Computed values

With r2SCAN meta-GGA, we obtain for Hf2ON2 (space group C2/m) a conduction-band effective mass along b of 1.2 m_e, an effective electron mass in the a direction of 1.3 m_e and a me* (⊥ ab) of 6.7 m_e.
Calculations on NbSeI (space group R3m) with r2SCAN+rVV10 yield an in-plane electron effective mass m*ab of 3.9 m_e and an electron effective mass me* along the c direction of 3.7 m_e.
With r2SCAN+rVV10, we obtain for Fr2AsBr5 (space group I4mm) an in-plane electron effective mass m*ab of 0.83 m_e and an electron effective mass me* along the c direction of 1.2 m_e.
Calculations on C8H2Cl2N2O2 (space group Pnma) with r2SCAN+rVV10 yield a conduction-band effective mass along b of 2.3 m_e, an effective electron mass in the a direction of 2.3 m_e and an electron effective mass me* along the c direction of 3.0 m_e.